Simulation summary

## dissociative electron capture by OsBr to give Os + Br⁻ in the gas phase
PBE0-D3(BJ)//ωB97X-D3(BJ) results
remark: not checked against measurements; includes a large, rough spin-orbit shift
thermochemical threshold energy at 0 K: -0.07 eV